Computed values

| Formula | Space group | System | Functional | CBM depth below vacuum [eV] |
|---|---|---|---|---|
| TlF | #57 | isolated sheet, 2-layer-thick film | r²SCAN+rVV10 | 2.36 |